DFT results

* Fe₆ScSn₆ in P6/mmm, hexagonal: PBEsol DOS within ~0.4 eV of EF 0.834 states/eV per atom, spin polarization ratio near the Fermi energy -29.35 %, largest atomic spin magnetic moment 2.106 Bohr magnetons
* Au₃InMg₄ in R-3m, rhombohedral: HISS DOS within ~0.4 eV of EF 0.240 states/eV per atom
* Nb₄O₅ in P4₂/nmc, tetragonal, titanium atom occupying a niobium lattice site (Ti(Nb)), sublattice concentration 1/16: HSE06 DOS within ~0.4 eV of EF 0.160 states/eV per atom
* Ge₃HfPd₃Sc₂ in Amm2, orthorhombic, neutral scandium on the palladium site (Sc(Pd)) (4-fold site), cell size N_atoms = 36: PBEsol DOS within ~0.4 eV of EF 0.541 states/eV per atom
* Co₃Si in P6₃/mmc, hexagonal, antimony atom occupying a silicon lattice site (Sb(Si)), sublattice concentration 1/6: rev-vdW-DF2 DOS within ~0.4 eV of EF 1.351 states/eV per atom
* CoNi6Cu in P4/mmm, Zn substituting for Ni (next to 4 Co and 8 Ni), 1 in 24: r2SCAN DOS within ~0.4 eV of EF 0.984 states/eV per atom, spin polarization ratio near the Fermi energy -69.03 %, total spin magnetic moment of the cell 22.43 Bohr magnetons, largest atomic spin magnetic moment 2.074 Bohr magnetons
* PtTi in P4/mmm, tetragonal, neutral platinum vacancy defect (Vac(Pt)), cell size N_atoms = 32: r2SCAN DOS within ~0.4 eV of EF 0.988 states/eV per atom
* CoInMg₃ in P4/mmm, tetragonal: mBEEF DOS within ~0.4 eV of EF 0.506 states/eV per atom
* Hf₄In₅Sc in P4/mmm, tetragonal, neutral hafnium on the scandium site (Hf(Sc)), cell size N_atoms = 40: PBEsol DOS within ~0.4 eV of EF 0.691 states/eV per atom
* Ge₃HfPRh₆ in P-6m2, hexagonal, arsenic atom occupying a germanium lattice site (As(Ge)), sublattice concentration 1/9: r2SCAN DOS within ~0.4 eV of EF 0.454 states/eV per atom
* Ti3Zn3N in Fd-3m, Cu substituting for Zn (12-fold site), 1 in 12: PBEsol DOS within ~0.4 eV of EF 0.727 states/eV per atom
* CuLuO₃ in R-3c, rhombohedral: SCAN DOS within ~0.4 eV of EF 0.254 states/eV per atom